First-principles data

Q: What does r2SCAN give for tetragonal SrAu6Sn2 (space group P4/mmm, No. 123)?
A: The wavelength (dip in reflectance) is 660 nm and the reflectance (dip in reflectance) is 56 %.

Q: What does r2SCAN give for orthorhombic Y2Ga3Sn (space group Pmm2, No. 25)?
A: The wavelength (dip in reflectance) is 390 nm and the reflectance (dip in reflectance) is 46 %.